{"compound": "monoclinic Al2Se5", "space_group": "C2/m", "system": "uniaxial strain ε = -3% along [010]", "method": "r2SCAN+D3(BJ)", "remark": "without LO-TO splitting", "highest zone-center phonon [cm-1]": 466}
{"compound": "HfSnS4", "space_group": "P3m1", "method": "HSE06+D3", "calculated smallest direct gap [eV]": 2.690}
{"compound": "rhombohedral Hf3Mg2", "space_group": "R-3m", "method": "MACE-MPA-0 (machine-learned potential)", "bulk modulus [GPa]": 80}
{"compound": "tetragonal HfCo2Cu", "space_group": "P4/mmm", "method": "r2SCAN+rVV10", "density of states within about 0.2 eV of the Fermi level [states/eV per atom]": 0.408, "mean Fermi velocity [10⁵ m/s]": 3.193, "spin polarisation near the Fermi level [%]": -86.55, "largest spin moment on one atom [μB]": 0.705}
{"compound": "monoclinic SnPb2SiO8", "space_group": "P2/m", "method": "DFT-PBEsol", "volume [Å³/atom]": 12.0}
{"compound": "hexagonal YZnGa", "space_group": "P6_3mc", "method": "HSE12", "elastic constant C33 [GPa]": 129.3, "elastic constant C44 [GPa]": 79.42, "Poisson's ratio (Hill average)": 0.168, "longitudinal speed of sound in a polycrystal [km/s]": 5.216, "transverse speed of sound in a polycrystal [km/s]": 3.294, "elastic Debye temperature [K]": 396.2}
{"compound": "monoclinic ZnGaAlS2O2", "space_group": "C2", "system": "+2% isotropic strain within the (001) plane", "method": "DFT-PBEsol", "energy relative to the unstrained cell [meV/atom]": 6.569, "mean in-plane stress, positive in tension [GPa]": 3.147}
{"compound": "rhombohedral Sc3In3GaN7", "space_group": "R3m", "method": "PET-OMAD-S (machine-learned potential)", "bulk modulus [GPa]": 190}
{"compound": "trigonal SrPtWO6", "space_group": "P312", "system": "with the lattice vectors of BaPtWO6", "method": "DFT-PBEsol", "static dielectric constant": 17.3}
{"compound": "tetragonal Pt5Au", "space_group": "P4/mmm", "system": "+1.2% isotropic strain within the (001) plane", "method": "DFT-r2SCAN", "density of states within about 0.2 eV of the Fermi level [states/eV per atom]": 1.394, "energy relative to the unstrained cell [meV/atom]": 2.171, "mean in-plane stress, positive in tension [GPa]": 1.814}
{"compound": "tetragonal CuScS2", "space_group": "I-42d", "system": "with the lattice vectors of CuInS2", "method": "DFT-HSE06", "lowest optical phonon at the zone centre (negative if imaginary) [cm⁻¹]": 65.80}
{"compound": "rhombohedral ScAgS2", "space_group": "R-3m", "method": "DFT-r2SCAN", "static dielectric constant": 11.5}
{"compound": "trigonal BeCd2Te3", "space_group": "P3m1", "method": "PET-OMat-S (machine-learned potential)", "formation energy [eV/atom]": -0.35}
{"compound": "rhombohedral In2GaAl2Sb5", "space_group": "R3m", "method": "DFT-PBEsol", "remark": "without LO-TO splitting", "highest zone-center phonon [cm-1]": 314}
{"compound": "hexagonal Re3SnGe2", "space_group": "P6/mmm", "system": "with the lattice vectors of Mn3SnGe2", "method": "DFT-r2SCAN", "remark": "without LO-TO splitting", "highest zone-center phonon [cm-1]": 337}
{"compound": "CaF2-type FeSi2", "system": "+2.4% isotropic strain within the (001) plane", "method": "WC", "calculated band gap [eV]": 0.00, "experiment": "unstrained FeSi2 (Cmce): band gap = 0.87 eV (direct, optical absorption)"}
{"compound": "hexagonal YMnPb", "space_group": "P6_3/mmc", "method": "DFT-HSE06", "formation energy [eV/atom]": -0.36}
{"compound": "YFAt2", "space_group": "Cm", "method": "rVV10", "volume [Å³/atom]": 30.1}
{"compound": "triclinic Ba4Si3GeO12", "space_group": "P1", "method": "DFT-PBEsol", "density [g/cm³]": 4.653, "mean distance to the nearest neighbour [Å]": 1.841, "lattice constant a [Å]": 4.560, "lattice constant b [Å]": 5.603, "lattice constant c [Å]": 12.54, "mean distance from Si to its 4 nearest neighbours [Å]": 1.645}
{"compound": "rhombohedral Pb5STe4", "space_group": "R3m", "method": "r2SCAN+rVV10", "volume [Å³/atom]": 41.7}
{"compound": "In3BP3As", "space_group": "Cm", "method": "DFT-r2SCAN", "lowest optical phonon at the zone centre (negative if imaginary) [cm⁻¹]": -41.72}
{"compound": "tetragonal Nb4CN2", "space_group": "I-4m2", "method": "DFT-r2SCAN", "resistivity at 300 K [μΩ cm]": 47.6}
{"compound": "hexagonal MgCN2", "space_group": "P6_3/mmc", "system": "under +6.75% shear between [1-100] and [0001]", "method": "DFT-PBEsol", "static dielectric constant": 8.6}
{"compound": "Be2Nb", "space_group": "P6/mmm", "method": "DFT-HSE06", "calculated band gap [eV]": 0.00, "experiment": "Be2Nb (cubic, Fd-3m): band gap = 0 eV (a metal, no gap)"}
{"compound": "orthorhombic ScGa2AlN4", "space_group": "Amm2", "system": "uniaxial strain ε = -0.75% along [100]", "method": "GW (G0W0 from r2SCAN)", "calculated smallest direct gap [eV]": 4.115}
{"compound": "C54 TiGe2", "space_group": "Fddd", "method": "DFT (LDA)", "density of states within about 0.2 eV of the Fermi level [states/eV per atom]": 0.349}
{"compound": "monoclinic Rb2CsKAg4S4", "space_group": "C2/m", "method": "DFT-HSE06", "mean distance from the S site to its 3 nearest neighbours [Å]": 2.543}
{"compound": "tetragonal IrRh2", "space_group": "I4/mmm", "method": "DFT (LDA)", "resistivity times mean free path, ρλ (in the basal plane) [10⁻¹⁶ Ω m²]": 3.639, "resistivity times mean free path, ρλ (along c) [10⁻¹⁶ Ω m²]": 4.311}
{"compound": "rhombohedral CsSnF3", "space_group": "R3c", "method": "DD-r2SCANH+SOC", "calculated band gap [eV]": 6.71}
{"compound": "rhombohedral Ga3AlN3P", "space_group": "R3m", "method": "DFT-PBEsol", "remark": "without LO-TO splitting", "highest zone-center phonon [cm-1]": 591}
{"compound": "tetragonal MgPd2Cu", "space_group": "P4/mmm", "method": "HSE12s", "density of states within about 0.2 eV of the Fermi level [states/eV per atom]": 0.156, "mean Fermi velocity [10⁵ m/s]": 10.36}
{"compound": "monoclinic WOBr3", "space_group": "C2/m", "system": "uniaxial strain ε = +2% along [100]", "method": "DFT-HSE06", "calculated band gap [eV]": 0.00}